Computed values

Formula, Space group, Theory, Remark, Average distance between Zr and its 8 nearest neighbours [Å]
Ta8ZrNb, P-1, r2SCAN, -, 2.936
HfZr2Co3Ni3Ga3, Imm2, PBEsol, -, 2.601
Zr₅VNb₆, Imm2, r2SCAN, -, 2.977
Sc₃Zr₂TiCo₆, Cmmm, r2SCAN, doubtful, 2.692